Calculated properties

Calculations on strontium calcium iridium silicide (SrCaIrSi) [R3m] with r2SCAN+rVV10 yield a distance between the nearest iridium and silicon atoms of 2.37 Å, a distance between the nearest calcium and silicon atoms of 3.07 Å and a distance between the nearest strontium and iridium atoms of 3.22 Å.
With r²SCAN, we obtain for palladium oxide (PdO2) [P42/mnm] a distance between the nearest palladium and oxygen atoms of 1.97 Å.
With r²SCAN, we obtain for Ba3Gd2O7 [I4/mmm] a distance between the nearest gadolinium and oxygen atoms of 2.20 Å and a distance between the nearest barium and oxygen atoms of 2.54 Å.
With r²SCAN, we obtain for titanium aluminum carbide (Ti4AlC3) [P63/mmc] a distance between the nearest titanium and carbon atoms of 2.07 Å and a distance between the nearest titanium and aluminum atoms of 2.89 Å.
Calculations on magnesium manganese bromide (Mg2MnBr6) [P-31m] with r2SCAN+U+rVV10 yield a distance between the nearest magnesium and bromine atoms of 2.67 Å and a distance between the nearest manganese and bromine atoms of 2.69 Å.
Calculations on strontium iron arsenide (SrFe2As2) [I4/mmm] with r²SCAN yield a distance between the nearest iron and arsenic atoms of 2.43 Å and a distance between the nearest strontium and arsenic atoms of 3.31 Å.
Calculations on B2 C1 Rh2 Tb1 [I4/mmm] with r²SCAN yield a distance between the nearest boron and carbon atoms of 1.49 Å, a distance between the nearest rhodium and boron atoms of 2.18 Å and a distance between the nearest terbium and carbon atoms of 2.67 Å.
With r2SCAN+rVV10, we obtain for Cl1 H2 Y1 [R-3m] a distance between the nearest yttrium and hydrogen atoms of 2.14 Å and a distance between the nearest yttrium and chlorine atoms of 2.77 Å.
With r2SCAN+U, we obtain for CaCrSi4O10 [P4/ncc] a distance between the nearest silicon and oxygen atoms of 1.59 Å, a distance between the nearest chromium and oxygen atoms of 2.00 Å and a distance between the nearest calcium and oxygen atoms of 2.35 Å.
With r2SCAN+rVV10, we obtain for barium indium phosphide (Ba3InP3) [Pnma] a distance between the nearest indium and phosphorus atoms of 2.57 Å and a distance between the nearest barium and phosphorus atoms of 3.15 Å.